First-principles data

amorphous ternary oxide containing indium and zinc in a mole ratio of 1 to 1, In atom (bonded to 5 O and 1 H; to 5 O without the defect; 1.98 Å from the defect) at an O vacancy holding two H (charge 0; as two H on metals; the missing O was bonded to 3 In and 1 Zn; nearest metals Zn at 1.9 Å, In at 2.1 Å, In at 2.2 Å, In at 2.7 Å and Zn at 3.2 Å)
functional: LAK on r2SCAN geometries
remark: such values missed their lab check, which had only other elements; a learned potential made the glass
indium-115 quadrupolar coupling C_Q: 234 MHz

amorphous InGaZnO4 of low density (4.75 g/cm³), In atom (bonded to 4 O; 2.71 Å from the defect) at interstitial H (charge -1; as a hydroxyl; nearest metals Zn at 2.5 Å, In at 2.7 Å, In at 2.7 Å, Ga at 2.9 Å and Ga at 3.6 Å)
functional: HSE06 on r2SCAN geometries
remark: such values missed their lab check, which had only other elements; a learned potential made the glass; it may ionize in a larger cell; metals trap two of the electrons, and in HSE06 such forms are almost never as stable as charge +1
indium-115 quadrupolar coupling C_Q: -282 MHz

amorphous In-Ga-Zn-O (In:Ga:Zn = 5:1:6), In atom (bonded to 6 O; 2.50 Å from the defect) at interstitial H (charge +1; as a hydroxyl; nearest metals Zn at 2.3 Å, Zn at 2.5 Å, In at 2.5 Å, In at 2.7 Å and In at 2.9 Å)
functional: HSE06 on r2SCAN geometries
remark: such values missed their lab check, which had only other elements; a learned potential made the glass
indium-115 quadrupolar coupling C_Q: -118 MHz

amorphous ternary oxide containing indium and zinc in a mole ratio of 2 to 1, In atom (with a share of the trapped electrons; neighbours O at 2.19, 2.20, 2.30, 2.32 and 2.32 Å; nearest metal In at 3.04 Å; 2.42 Å from the defect) at interstitial H (charge -1; as a hydroxyl; nearest metals In at 2.3 Å, Zn at 2.3 Å, In at 2.4 Å, In at 2.5 Å and In at 2.9 Å)
functional: LAK on r2SCAN geometries
remark: such values missed their lab check, which had only other elements; a learned potential made the glass; it may ionize in a larger cell; metals trap two of the electrons, and in HSE06 such forms are almost never as stable as charge +1; includes a lasting rearrangement of the glass; the sign means little, as η is near 1
indium-115 quadrupolar coupling C_Q: 152 MHz
quadrupole asymmetry parameter η: 0.94

amorphous In-Ga-Zn-O (In:Ga:Zn = 3:1:1), In atom (bonded to 6 O; 2.73 Å from the defect) at interstitial H (charge -1; as a hydroxyl; nearest metals In at 2.5 Å, Zn at 2.7 Å, In at 2.7 Å, In at 2.8 Å and In at 3.1 Å)
functional: HSE06 on r2SCAN geometries
remark: such values missed their lab check, which had only other elements; a learned potential made the glass; it may ionize in a larger cell; metals trap two of the electrons, and in HSE06 such forms are almost never as stable as charge +1; includes a lasting rearrangement of the glass
indium-115 quadrupolar coupling C_Q: -291 MHz

amorphous In-Ga-Zn-O (In:Ga:Zn = 1:3:2), In atom (bonded to 5 O; 3.99 Å from the defect) (the higher in coupling of 2 such) at an O vacancy (charge +2; the missing O was bonded to 2 In, 1 Ga and 1 Zn; nearest metals Ga at 2.1 Å, In at 2.3 Å, Zn at 2.5 Å, In at 2.7 Å and Ga at 3.6 Å)
functional: HSE06 on r2SCAN geometries
remark: such values missed their lab check, which had only other elements; a learned potential made the glass; includes a lasting rearrangement of the glass
indium-115 quadrupolar coupling C_Q: 367 MHz

amorphous In2O3, In atom (bonded to 6 O at 2.11 to 2.32 Å), defect-free, quenched sample 2
functional: r2SCAN with semicore states
remark: such values missed their lab check, which had only other elements; a learned potential made the glass
indium-115 quadrupolar coupling C_Q: 259 MHz

amorphous In-Ga-Zn-O (In:Ga:Zn = 4:1:1), In atom (bonded to 6 O; to 7 O without the defect; 3.23 Å from the defect) at interstitial H (charge -1; as a hydroxyl; nearest metals In at 2.3 Å, Zn at 2.4 Å, In at 2.5 Å, Zn at 2.5 Å and In at 2.7 Å)
functional: LAK on r2SCAN geometries
remark: such values missed their lab check, which had only other elements; a learned potential made the glass; it may ionize in a larger cell; metals trap two of the electrons, and in HSE06 such forms are almost never as stable as charge +1
indium-115 quadrupolar coupling C_Q: 157 MHz

amorphous In-Zn oxide (In:Zn = 1:3), In atom (bonded to 5 O; 3.67 Å from the defect) at an O vacancy (charge +2; the missing O was bonded to 3 In and 1 Zn; nearest metals In at 2.0 Å, In at 2.2 Å, In at 2.6 Å, Zn at 2.8 Å and Zn at 2.9 Å)
functional: r²SCAN
remark: such values missed their lab check, which had only other elements; a learned potential made the glass; includes a lasting rearrangement of the glass
indium-115 quadrupolar coupling C_Q: 198 MHz
quadrupole asymmetry parameter η: 0.81

amorphous In-Ga-Zn-O (In:Ga:Zn = 2:1:1), In atom (bonded to 5 O; 3.36 Å from the defect) at interstitial H (charge +1; as a hydroxyl; nearest metals Ga at 2.3 Å, In at 2.4 Å, Ga at 2.5 Å, Ga at 2.8 Å and In at 3.0 Å)
functional: HSE06 on r2SCAN geometries
remark: such values missed their lab check, which had only other elements; a learned potential made the glass
indium-115 quadrupolar coupling C_Q: 234 MHz

amorphous ternary oxide containing indium and gallium in a mole ratio of 2 to 1, In atom (bonded to 5 O at 2.11 to 2.24 Å), quenched sample no. 2, free of defects
functional: r2SCAN with semicore states
remark: such values missed their lab check, which had only other elements; a learned potential made the glass; the sign means little, as η is near 1
indium-115 quadrupolar coupling C_Q: -207 MHz

amorphous In-Ga-Zn-O (In:Ga:Zn = 10:1:1), In atom (bonded to 6 O; 3.24 Å from the defect) at interstitial H (charge -1; as a hydroxyl; nearest metals In at 2.6 Å, Ga at 2.7 Å, In at 2.7 Å, In at 2.7 Å and In at 2.8 Å)
functional: r²SCAN
remark: such values missed their lab check, which had only other elements; a learned potential made the glass; it may ionize in a larger cell; metals trap two of the electrons, and in HSE06 such forms are almost never as stable as charge +1
indium-115 quadrupolar coupling C_Q: 232 MHz
quadrupole asymmetry parameter η: 0.67